Simulation summary

| crystal | symmetry | case | method | remark | result |
|---|---|---|---|---|---|
| gaseous Co(EtCp)(OH) | - | name: (ethylcyclopentadienyl)(hydroxo)cobalt | binary-encounter-Bethe (BEB) theory on Hartree-Fock orbitals with an ωB97M-V threshold | not checked against measurements; its ionization threshold is unsure | total electron-impact ionization cross section at 70 eV 19.5 Å²; total electron-impact ionization cross section at 100 eV 19.5 Å²; total electron-impact ionization cross section at 200 eV 16.1 Å²; total electron-impact ionization cross section at 500 eV 9.87 Å²; total electron-impact ionization cross section at 1000 eV 6.11 Å² |
| solid Al2(C6H14NO)2(Me)4 (C6H14NO has SMILES CC(C)N([O-])C(C)C) | - | molecular crystal, space group P-1, 1 formula unit per primitive cell | rev-vdW-DF2 | this method missed its lab check on differences between like compounds; melting and decomposition are ignored; this method overstates metal-organics' vapor pressures, on average over tenfold; a very soft mode may overstate the entropy and pressure; this functional's sublimation energies depend on the pseudopotentials | base-10 logarithm of the vapor pressure in Pa at 25 °C -5.1; base-10 logarithm of the vapor pressure in Pa at 125 °C 0.6; base-10 logarithm of the vapor pressure in Pa at 175 °C 2.4; base-10 logarithm of the vapor pressure in Pa at 225 °C 3.9; T_subl at p_sat = 1 Torr 439 K |
| h-BN | P63/mmc | Si on B's site next to a vacancy of B, at the measured lattice, charge -3, spin 1/2, about C1 symmetry, nucleus: Si with 3 N at 1.69 to 1.80 Å, part of the defect and with the most spin | HSE06 | the isotropic part lacks core polarization | weakest principal silicon-29 hyperfine coupling -662 MHz; median-magnitude eigenvalue of A(²⁹Si) -665 MHz; ²⁹Si HF tensor principal value Aii (largest in magnitude) -840 MHz |
| niobium disilicide | P6222, no. 180 | Ca-on-Si substitution, chemical potentials bounded by the elemental phases or spontaneous vacancy formation, competing compounds not considered | RPBE on r2SCAN geometries | not checked against measurements | dissolution energy of Ca from bulk Ca (Nb-rich) 2.60 eV; dissolution energy of Ca from bulk Ca (Si-rich) 3.39 eV |
| aqueous Si(OH)2-Ge on an edge of a ten-atom cage cut from silicon and capped with H, as on a (100) face, with Si elsewhere | - | before any attack on the bond shown by the dash | ωB97M-V/SMD//B3LYP-D4 | - | WBI(Si–Ge_leaving) 0.89; q_IAO(central Si) 1.15 e; charge of the departing Ge atom in the intrinsic atomic orbital basis -0.18 e; E_HOMO -8.875 eV; LUMO energy (may be a diffuse state) 0.431 eV |
| 4H-SiC(0001), with one H on each top Si atom | - | etch step (*C)SiH3 → *CH + SiH2(g) (SiH2 leaving; once the site has reacted with 2 H2), 0.98 nm² cell | r2SCAN+rVV10 | may include the relief of strain in an etched pit; on the hexagonally stacked one of this polytype's two terraces | vacuum-aligned highest occupied level of the product slab, free of gaseous products -6.03 eV; lowest unoccupied energy level of the slab relative to vacuum after the reaction step and removal of any gaseous product -3.24 eV; change in perpendicular dipole moment per cell from the starting surface to the end of the step (positive towards the vacuum, any evolved gas removed) 0.01 e Å |
| gaseous GaMe(iPr-amd) | - | name: (N,N'-diisopropylacetamidinato)(methyl)gallium | ωB97M-V//ωB97X-D3(BJ) | not checked against measurements | adiabatic IP 4.96 eV |
| bilayer of MoSiGeN4 (N-Ge-N-Mo-N-Si-N from the bottom) on WSi2N4 sliding from AbBcBbA BcCaCcB to AbBcBbA CaAbAaC stacking | - | stacking listed bottom to top, anions in uppercase, layers strained to a common in-plane lattice constant | rev-vdW-DF2 | not checked against measurements; this method probably binds layers somewhat too strongly | interlayer binding energy (in AbBcBbA BcCaCcB stacking) 22.44 meV/Å²; sliding barrier (out of AbBcBbA BcCaCcB stacking) 14.28 meV per unit cell; sliding barrier per area (out of AbBcBbA BcCaCcB stacking) 1.920 meV/Å²; sliding barrier (out of AbBcBbA CaAbAaC stacking) 9.47 meV per unit cell |
| cubic SrTiO3 (Pm-3m) with Sb on 12.5% of the Ti sites (2.1×10²¹ cm⁻³) | - | periodic array of neutral dopants, at the undoped r2SCAN lattice, no spin-orbit coupling | LAK on r2SCAN geometries | not checked against measurements; forms that distort the whole host were lower | energy of the lowest split conduction-band-edge level in the doped crystal relative to the undoped edge 0.189 eV; unfolded spectral weight of the lowest component of the split conduction band minimum 73 %; ΔE of the second-lowest split CBM level (doped minus undoped) 0.522 eV; CB-edge spectral weight in the 2nd-lowest split level 19 % |
| ZnMgO2 | Pmc21, no. 26 | S-on-O substitution, ordered alloy structure, 2a position with a local environment of 2 Mg and 2 Zn, site–neighbour distances averaging 1.98 Å | r2SCAN | this charge state isn't settled | net atomic charge of S from Bader analysis, defect charge state +3 0.14 e |
| monoclinic gallium sesquioxide | - | Ga-In pair (Ga(i)–In(Ga)), minimum-energy configuration at every charge state | r2SCAN | not checked against measurements | relaxation volume for q = +3, EF at the VBM 18.8 Å3; relaxation volume for q = +3, EF at the CBM 40.4 Å3; sensitivity of the defect formation energy to biaxial tensile strain in the (001) plane, charge state +3, electron chemical potential at the VBM -177 meV/%; linear coefficient of E_f(ε) for uniaxial stress in the [100] direction, ε > 0 in tension, charge state +3, εF at the VBM -71 meV/% |
| IGZO | R3m, no. 160 | Ir-on-In substitution, ordered model, q = 0, orientational average | r2SCAN + T-matrix and Boltzmann transport | this method missed its lab check; the real, disordered material conducts heat much less well | lattice thermal conductivity (LTC) with 1 × 10^17 defects/cm^3 at T = 300 K 24.0 W m⁻¹ K⁻¹; lattice thermal conductivity κL (300 K, 1e18 defects/cm³) 24.0 W m⁻¹ K⁻¹; kL (300 K, defect conc. 1e19 cm⁻³) 23.8 W m⁻¹ K⁻¹; lattice thermal conductivity κL (300 K, 1e20 defects/cm³) 22.7 W m⁻¹ K⁻¹; κph (T = 300 K, n_def = 1 × 10²¹ cm⁻³) 17.3 W m⁻¹ K⁻¹ |
| Si3N4 on Si(001) | - | N atom (bonded to 1 H at 1.03 Å and 3 Si at 1.84 to 1.89 Å; 3.4 Å from the defect's centre; 1.4 Å into the amorphous Si3N4 from the interface) at interstitial H (charge +1; 0.4 Å into the amorphous Si3N4 from the interface) in a stack | HSE06 | one small model of the interface; a bond of the stack has broken | q_N (IAO, ground state) -0.93 e |
| titanium(IV) carbide | Fm-3m, no. 225 | I diffusing interstitially, resting state I_C plus kicked-out C, rate-limiting saddle of three-dimensional migration, CN = 4 Ti + 4 C, off-lattice host Ti and C | r2SCAN | rough, from a coarse k-mesh | relaxation volume 39.0 Å3 |
| HI adsorbed on Ru(0001) precovered with 6.9 Cl per nm² | - | 1.02 nm² cell | r2SCAN+rVV10//rev-vdW-DF2 | the same calculation in rev-vdW-DF2 missed its lab check on clean surfaces | adsorbate binding energy (negative = attractive) -0.41 eV |
| oxidative attack of ClO⁻ on the Si–Si bond of the SiH(SiH3)F–SiH3 cluster model of Si in water | - | 3 extra explicit H2O, [etchant] = 1 M, multistep oxidation pathway | ωB97M-V/SMD//B3LYP-D4 | this method missed its lab check; only the oxidant's O transfer was searched, and its Cl transfer may be much faster | overall free-energy barrier ΔG‡ (25 °C, largest climb from the reactants or any earlier minimum) 38.5 kJ/mol; log10 of the per-bond transition state theory rate in s⁻¹ at 25 °C in 1 M etchant 6.0 |